Calculated properties

DFT-PBEsol run on (101)-oriented alpha-cristobalite SiO₂ with 4.9 Q3 Si-OH surface sites per nm², band of the symmetric C-H stretch of CH3 bonded to Hf (one mode per cell) at the reacting site after the step O-H* + HfCp2Me2 → O-Hf(C5H5)2Me* + CH4, slab model with a cell area of 1.6 nm² (remark: the product may have lower forms) finished: average length of the bonds undergoing the stretching vibration = 1.107 Å